Calculated properties

Q: What does VASP (PBEsol with hybrid band edges) give for a crystal of ZnO grown at anion share 1 and a temperature of 600 °C, with lithium doping of 10^16.3 per cm³?
A: The 300 K Fermi level is 0.565 eV, the acceptor ionization energy EA is 0.400 eV, the solid solubility as log10(atoms/cm³) is 19.23 and the solute supersaturation Δμ is -0.393 eV.